First-principles data

At the RPBE level, interstitial boron at the (101)/[010] symmetric tilt boundary in θ-phase CuAl₂ (0.92 nm² per solute atom) (remark: not checked against measurements; a lower structure of the clean boundary exists) shows a segregation energy from an interstitial site in bulk CuAl2 (negative if bound) (most stable site) of -0.30 eV.
At the r²SCAN level, interstitial O at the metastable form of the coincidence interface of Al-terminated θ-CuAl2(001) with Ta-terminated WC-type TaN(0001) (1 solute per 1.08 nm², 3:15 surface unit cell match, twist angle 15°, TaN strain 0.1% and -3.7%) (remark: not checked against measurements; an idealized interface, with no sites tried inside the TaN; the clean interface may be only metastable) shows a segregation energy from an interstitial site in bulk CuAl2 (negative if bound) (most stable site) of -0.58 eV.